DFT results

Formula	Space group	Case	Theory	Remark	Result
CoFe3Ni6	P2_1/m	-	PET-OMat-S (machine-learned potential)	without LO-TO splitting	highest optical phonon frequency at Γ 286 cm^-1
Hf2InN5Sc2	C2/m	-	GGA-PBEsol	-	D(E) averaged from about 0.4 eV below to about 0.4 eV above E_F 0.229 states/eV per atom
La3AuS6	P-1	(110) surface, 7.1 Å film	EV93	-	E_vac − E_CBM 3.92 eV
Al5As3NSb	Cm	Te at the As position (Te_As) (site 1 of 3), substitution level 1/18	r²SCAN	-	energy of substitution 0.73 eV
(100)-oriented ordered Ta0.125Nb0.875 surface	I4/mmm	t_film = 9.2 Å	r2SCAN+SOC	-	D(E) averaged from about 0.2 eV below to about 0.2 eV above E_F 1.308 states/eV per atom
(10-10)-oriented wurtzite lithium bromide surface	-	t_film = 3.6 Å	PBEsol+D3	-	ionization potential (IP) 7.25 eV
ordered GaP0.25As0.25Sb0.5	Amm2	neutral vacancy on the Ga sublattice (V_Ga) (next to 1 As, 1 P and 2 Sb), 32-atom simulation cell, with respect to the elemental phases	r2SCAN+D4	doubtful	defect formation enthalpy ΔH_f 2.69 eV
Co5Fe3	R-3m	-	r²SCAN	-	cell length a 3.999 Å; length of lattice vector c 19.59 Å